compound, space group, case, theory, remark, result
Sr₂FeOsO₆, Fm-3m, under biaxial strain of +3% in the (111) plane, DFT-PBE, -, spin polarisation in the vicinity of the Fermi level 40.40 %; maximum local spin moment 3.672 μ_B
InAlAsBi, R3m, -, WC, -, min. optical phonon freq. at Γ (imag. as negative) 35.87 cm-1
ScAuGe, P6₃mc, -, PBE+SOC, doubtful, DOS near EF (about ±0.2 eV) 0.173 states/eV per atom
ZrTaNb₂N₄, P4/mmm, -, DFT-PBE, doubtful: it includes the strain energy of another functional's geometry, formation energy per atom -1.3 eV/atom
HfTi2Nb2N5, R3m, +2% uniaxial strain along [0001], DFT-PBE, -, ⟨ε⊥⟩ -0.583 %
Pb₂HfTiO₆, Pmm2, under biaxial strain of +1.6% in the (001) plane, DFT-PBE, doubtful, electron effective mass m* 1.21 m₀
Hg₃SO₆, P3₁21, -, r2SCAN+D3(BJ), -, orientationally averaged effective hole mass (harmonic average) 1.607 m₀
Ge₂Bi₂Te₅, Cm, +2.25% uniaxial strain parallel to [100], r2SCAN+rVV10, -, calculated minimum direct band gap 0.492 eV